Simulation summary

PtAg, (110)-oriented film, approximately 8 Å thick, {100} in cubic notation, with copper replacing the outermost silver
functional: HSE06 hybrid DFT
N(E) within ~0.2 eV of E<sub>F</sub>: 0.325 states/eV per atom

HfNb2Si2 (P4/mbm), (100) surface, 13.6 Å film
functional: HSE06 hybrid DFT
N(E) within ~0.2 eV of E<sub>F</sub>: 0.464 states/eV per atom

ScZrP2 (R-3m), (11-20) surface, 5.5 Å film
functional: HSE06 hybrid DFT
N(E) within ~0.2 eV of E<sub>F</sub>: 0.264 states/eV per atom

V<sub>5</sub>Se<sub>2</sub>S<sub>2</sub> (C2/m, no. 12), (001)-oriented surface, 6.4 Å thick film
functional: r2SCAN meta-GGA
remark: doubtful
N(E) within ~0.2 eV of E<sub>F</sub>: 0.450 states/eV per atom
spin polarization near E<sub>F</sub>: 58.50 %
maximum site-projected spin moment: 1.747 μB

HfZr<sub>3</sub>NbN<sub>5</sub> (I4mm, no. 107), (110)-oriented surface, 9.0 Å thick film
functional: HSE06 hybrid DFT
remark: doubtful: the cells may differ in a second way, such as a distortion that only some of them made, so their differences needn't come from the stated change
N(E) within ~0.2 eV of E<sub>F</sub>: 0.189 states/eV per atom

UPt (R-3m, no. 166), (11-20)-oriented surface, 7.1 Å thick film
functional: PBEsol+SOC
N(E) within ~0.2 eV of E<sub>F</sub>: 2.497 states/eV per atom
maximum site-projected spin moment: 1.597 μB
largest single-atom μ<sub>orb</sub> (magnitude): 1.284 μB

HfAgZn (I4mm), (100) surface, 7.6 Å film
functional: DFT (PBEsol)
N(E) within ~0.2 eV of E<sub>F</sub>: 0.794 states/eV per atom

SnGe<sub>3</sub>C<sub>2</sub> (P3m1, no. 156), (11-20)-oriented surface, 7.2 Å thick film
functional: r2SCAN meta-GGA
N(E) within ~0.2 eV of E<sub>F</sub>: 0.280 states/eV per atom